compound & symmetry & case & theory & result \\
\hline
Y3ScO6 & Ia-3 & (111) surface, ending in 3 O over 3 O and 3 O & r²SCAN & out-of-plane displacement of outer oxygen atoms (positive away from the slab centre) -0.07 angstrom \\
L12 Ni3Pt & Pm-3m & (110) surface, ending in half a plane of Ni over NiPt & r²SCAN & out-of-plane displacement of outer nickel atoms (positive away from the slab centre) -0.23 angstrom \\
tavorite-type V(PO4)F & - & (11-1) face, a half layer of O termination above P, a half layer of O and 2 O & r²SCAN+U & out-of-plane displacement of outer oxygen atoms (positive away from the slab centre) 0.03 angstrom \\
Ag2 Mo2 O7 & P-1, #2 & (1-11) face, O termination above Ag & r²SCAN & out-of-plane displacement of outer oxygen atoms (positive away from the slab centre) -0.18 angstrom \\
Al1 O1 Sc3 & Cmcm, #63 & (130) face, Al termination above 3 Sc & r²SCAN & out-of-plane displacement of outer aluminum atoms (positive away from the slab centre) -0.10 angstrom \\
Cu2 O5 Sr2 & Pbam, #55 & (110) face, O termination above Cu & r²SCAN & out-of-plane displacement of outer oxygen atoms (positive away from the slab centre) 0.09 angstrom \\
Ba2MnIr3O12 & R-3m & (0001) surface, ending in half a plane of Mn over Ba & r²SCAN & out-of-plane displacement of outer manganese atoms (positive away from the slab centre) -0.52 angstrom \\
Al1 Nb2 & P42/mnm, #136 & (100) face, Al termination above 2 Nb & r²SCAN & out-of-plane displacement of outer aluminum atoms (positive away from the slab centre) 0.02 angstrom \\
CrVO4-type TiPO4 & - & (010) face, P termination above 2 O and 2 O & r²SCAN+U & out-of-plane displacement of outer phosphorus atoms (positive away from the slab centre) -0.04 angstrom \\
Mg1 N2 V1 & P2/c, #13 & (110) face, N termination above Mg & r²SCAN & out-of-plane displacement of outer nitrogen atoms (positive away from the slab centre) -0.09 angstrom \\
LaRhGe2 & Cmcm & (010) surface, ending in Ge over La & r²SCAN & out-of-plane displacement of outer germanium atoms (positive away from the slab centre) -0.15 angstrom \\
silver subfluoride (Ag2F) & - & (10-10) face, a half layer of F termination above Ag & r²SCAN & out-of-plane displacement of outer fluorine atoms (positive away from the slab centre) -0.25 angstrom \\
Al2(HPO3)3 & P63/m & (11-22) surface, ending in H over 2 O (out of PO3), Al2HPO2 (out of Al2HP2O2), O, P (out of Al2HP2O2), PO (out of PO3), H and 2 O & r²SCAN & out-of-plane displacement of outer hydrogen atoms (positive away from the slab centre) 0.16 angstrom \\
Cd2 Se1 Te1 & I-42d, #122 & (110) face, Cd termination above TeSe & r²SCAN+rVV10 & out-of-plane displacement of outer cadmium atoms (positive away from the slab centre) -0.61 angstrom \\
N3 Sc1 Ti2 & Immm, #71 & (010) face, N3 Sc1 Ti2 termination above N3 Sc1 Ti2 & r²SCAN & out-of-plane displacement of outer nitrogen atoms (positive away from the slab centre) 0.01 angstrom; out-of-plane displacement of outer titanium atoms (positive away from the slab centre) -0.16 angstrom; out-of-plane displacement of outer scandium atoms (positive away from the slab centre) 0.02 angstrom \\
Sc1 Sn2 Y1 Zn2 & P63/mmc, #194 & (0001) face, a half layer of Y termination above Sn & r²SCAN & out-of-plane displacement of outer yttrium atoms (positive away from the slab centre) -0.48 angstrom \\
Bi1 S6 Sc3 & P21/m, #11 & (10-1) face, S termination above Sc & r²SCAN & out-of-plane displacement of outer sulfur atoms (positive away from the slab centre) 0.28 angstrom \\
Pt1 Ru1 Y2 & P4/mmm, #123 & (001) face, a half layer of Pt termination above Y & r²SCAN & out-of-plane displacement of outer platinum atoms (positive away from the slab centre) -0.31 angstrom \\
BaSe2O5 & P21/c & (010) surface, ending in O over Ba & r²SCAN & out-of-plane displacement of outer oxygen atoms (positive away from the slab centre) 0.28 angstrom \\
alpha-MnTe & P63/mmc, #194 & (10-10) face, Te termination above 2 Mn & r²SCAN+rVV10 & out-of-plane displacement of outer tellurium atoms (positive away from the slab centre) 0.05 angstrom \\
F6 Mg1 Mn1 Zn1 & P-31c, #163 & (10-10) face, a half layer of Mn2F4 termination above MgZnF4 & r²SCAN+U & out-of-plane displacement of outer fluorine atoms (positive away from the slab centre) -0.04 angstrom; out-of-plane displacement of outer manganese atoms (positive away from the slab centre) -0.36 angstrom \\
Nd1 Pt2 & Fd-3m, #227 & (111) face, a half layer of Pt termination above Nd & r²SCAN & out-of-plane displacement of outer platinum atoms (positive away from the slab centre) -0.07 angstrom \\
As1 O5 V1 & Pnma, #62 & (100) face, O termination above O2As & r²SCAN & out-of-plane displacement of outer oxygen atoms (positive away from the slab centre) 0.32 angstrom \\
In5 Mg1 Y6 & Cmmm, #65 & (100) face, In5 Mg1 Y6 termination above In5 Mg1 Y6 & r²SCAN & out-of-plane displacement of outer yttrium atoms (positive away from the slab centre) 0.08 angstrom; out-of-plane displacement of outer magnesium atoms (positive away from the slab centre) 0.20 angstrom \\
C4 Nb1 Zr4 & I4/m, #87 & (001) face, C4 Nb1 Zr4 termination above C4 Nb1 Zr4 & r²SCAN & out-of-plane displacement of outer carbon atoms (positive away from the slab centre) 0.01 angstrom; out-of-plane displacement of outer zirconium atoms (positive away from the slab centre) -0.09 angstrom; out-of-plane displacement of outer niobium atoms (positive away from the slab centre) -0.08 angstrom \\
quadruple perovskite AgCu3V4O12 & - & (100) face, a half layer of V termination above 4 O & r²SCAN & out-of-plane displacement of outer vanadium atoms (positive away from the slab centre) -0.16 angstrom \\
Cu2 La1 Si2 Y1 & P-3m1, #164 & (10-12) face, Si termination above Cu & r²SCAN & out-of-plane displacement of outer silicon atoms (positive away from the slab centre) -0.20 angstrom \\
α-Sr3(PO4)2 & R-3m & (0001) surface, ending in Sr over 3 O & r²SCAN & out-of-plane displacement of outer strontium atoms (positive away from the slab centre) -0.15 angstrom \\
cubic Laves phase SrIr2 & - & (111) face, a half layer of Ir termination above Sr & r²SCAN & out-of-plane displacement of outer iridium atoms (positive away from the slab centre) -0.37 angstrom \\
YSc2In3Se6 & C2/m & (131) surface, ending in 2 Se over YSc2In3Se2 & r²SCAN+rVV10 & out-of-plane displacement of outer selenium atoms (positive away from the slab centre) -0.10 angstrom \\
Gd2CCl & R-3m & (10-14) surface, ending in Gd over CCl & r²SCAN & out-of-plane displacement of outer gadolinium atoms (positive away from the slab centre) -0.03 angstrom \\
Ag1 Cl3 Cs2 & Pnma, #62 & (012) face, Cs termination above AgCl2, Cs and Cl & r²SCAN+rVV10 & out-of-plane displacement of outer cesium atoms (positive away from the slab centre) 0.00 angstrom \\